## Sr2ScGeS5 (#36)
HSE results
calculated band gap: 0.0 eV

## TiP4O12 (#15)
HSE results
calculated band gap: 3.7 eV

## Cs2Ag2PaSe4 (#12)
HSE results
calculated band gap: 2.0 eV

## C14H20Cl4N2O4U (#2)
HSE results
calculated band gap: 4.0 eV

## AgZn2GaTe4 (#121)
GW (G₀W₀@r²SCAN) results
calculated band gap: 1.9 eV

## Mn15O20Br6 (Fm-3m)
HSE results
calculated band gap: 1.4 eV

## Sr2PtO4 (#142)
HSE results
calculated band gap: 2.0 eV

## Na2Ru(NO)(NO2)4(OH)·2H2O (#12)
HSE results
calculated band gap: 3.5 eV

## Ca3Rh2(SeO3)6 (#167)
HSE results
calculated band gap: 3.6 eV

## ThB12H12 (#9)
HSE results
calculated band gap: 0.9 eV

## Ca3Ir2Ge3 (Cmcm)
r²SCAN results
calculated band gap: 0.0 eV

## KTl2InBr4 (P2/m)
HSE results
calculated band gap: 2.3 eV

## Rb4Al2S5 (#33)
HSE results
calculated band gap: 4.3 eV

## Li4Dy3ScS8 (#166)
HSE results
remark: 4f levels left out
calculated band gap: 2.7 eV

## TaCo4Rh (#216)
HSE results
calculated band gap: 0.0 eV

## Cd3MnBr8 (#166)
HSE results
calculated band gap: 3.7 eV

## Tm6BiO12 (#148)
r²SCAN results
remark: 4f levels left out
calculated band gap: 0.0 eV

## K2CaCu2Cl6 (#12)
r²SCAN+rVV10 results
calculated band gap: 2.8 eV

## Ti2Fe5GaB2 (#127)
r²SCAN results
calculated band gap: 0.0 eV

## VFeNiIr (#47)
r²SCAN results
calculated band gap: 0.0 eV

## Sr2HIO6 (#1)
HSE results
calculated band gap: 4.4 eV

## Li6CoFe(CO3)2(PO4)2 (#6)
HSE results
calculated band gap: 3.4 eV

## C7H4ClFO (#14)
HSE results
calculated band gap: 4.1 eV

## AcRhTcO6 (P312)
HSE results
calculated band gap: 1.2 eV

## C10H5BrO3 (#2)
r²SCAN+rVV10 results
calculated band gap: 2.7 eV

## Mo2Pd5Pt5 (#12)
r²SCAN results
calculated band gap: 0.0 eV

## YVB4 (P6/mmm)
r²SCAN results
calculated band gap: 0.0 eV

## Rb3MgH5 (I4/mcm)
HSE results
calculated band gap: 4.0 eV

## Sr6Ca2Mn5Fe3O24 (#3)
HSE results
calculated band gap: 0.0 eV

## LiZn(SO4)F (#62)
HSE results
calculated band gap: 6.7 eV

## Hf3Ti4As4 (#71)
r²SCAN results
calculated band gap: 0.0 eV

## SrWO4 (#125)
HSE results
calculated band gap: 5.4 eV